Computed values

| Compound | System | Theory | Remark | Result |
|---|---|---|---|---|
| the gas-phase addition WO2Cl2 + HCOOH → WO(HCOO)(OH)Cl2 | - | ωB97X-D3(BJ) | - | q_Hirshfeld(W) in the first reactant 0.78 e; r(H-O) for the reacting bond of reactant 2 0.97 Å; second-reactant Mayer bond order for the H–O bond that undergoes reaction 0.95 |
| gaseous GeCl2I2 | name: dichlorodiiodogermane | G0W0@ωB97X-D3(BJ)//ωB97X-D3(BJ) | - | electron binding energy of occupied level 7, numbered downward from the highest with degenerate levels taken together 13.7 eV; electron binding energy of occupied level 8, numbered downward from the highest with degenerate levels taken together 14.3 eV; electron binding energy of occupied level 9, numbered downward from the highest with degenerate levels taken together 17.7 eV |
| amorphous SiO2 slab bearing 4.1 OH per square nanometer of surface | band of the symmetric C-H stretch of CH3 bonded to O (the lower in wavenumber of 2 such; one mode per cell) at the reacting site after the step O-H* + O-Hf(OMe)3* → (O)2Hf(OMe)2* + MeOH (earlier: Hf(OMe)4 monomer binds at O-H and loses OMe as MeOH), in-plane cell area of 1.5 nm² | PBEsol | one small patch, and a learned potential made the glass; the product may have lower forms | mean bond distance of the stretching bonds 1.114 Å |
| the reaction Ru(acac)3(g) + 1/2 H2(g) → Ru(s) + Hacac(g) + 2 CH2CO(g) + 5/2 C2H4(g) + CO2(g) | Hacac: acetylacetone (enol), acac: acetylacetonate | r2SCAN+rVV10//rev-vdW-DF2 | this method missed its lab check, putting depositions too far uphill | ΔEel for the reaction 4.55 eV; free energy of reaction, ΔGr, at 200 °C and a partial pressure of 1 bar for each gas 0.14 eV; free energy of reaction, ΔGr, at 300 °C and a partial pressure of 1 bar for each gas -0.70 eV; free energy of reaction, ΔGr, at 400 °C and a partial pressure of 1 bar for each gas -1.52 eV |
| non-crystalline InGaZnO4 formed by cooling at 270 kelvin per picosecond | O atom (bonded to 1 In, 2 Ga and 1 Zn; 2.62 Å from the defect) at an O vacancy holding one H (charge -1; as H on metal; the missing O was bonded to 1 In, 1 Ga and 2 Zn; nearest metals Ga at 1.7 Å, Zn at 1.9 Å, In at 2.1 Å, Zn at 2.2 Å and Zn at 3.4 Å) | HSE06 on r2SCAN geometries | such values missed their lab check; a learned potential made the glass; metals trap two of the electrons, and in HSE06 such forms are almost never as stable as charge +1 | ¹⁷O quadrupolar coupling constant C_Q -2.99 MHz |
| flat-held layered hexagonal Zn0.67Mg0.33O containing Se substituents on 8.33% of anion sites | unstressed, disorder represented by a single Zn32Mg16O44Se4 quasirandom cell | HSE06 on r2SCAN+rVV10 geometries | this method missed its lab check | calculated bandgap energy (counting any defect levels) 2.72 eV |
| rock salt-type AlN:Ga,La (4.17% Ga, 4.17% La, relative to all cations) | unstressed, disorder represented by a single Al44Ga2La2N48 quasirandom cell | r2SCAN+rVV10 | this method missed its lab check | total energy relative to the wurtzite structure 440.5 meV per formula unit |
| first transition state in the aqueous cleavage of the Ti-N bond of Ti(OOH)(OH)2-NHTi(OH)3 (a cluster model of titanium nitride in peroxide) by H2O2 (keeping its O-O bond) | 3 further explicit waters, etchant at 1 mol/L, a path on which the metal first binds the new group; at this point: Ti-O forms | ωB97M-V/SMD//B3LYP-D4 | - | WBI of the Ti–N bond to the leaving group 0.47; Wiberg bond order of the Ti–O bond being formed 0.06 |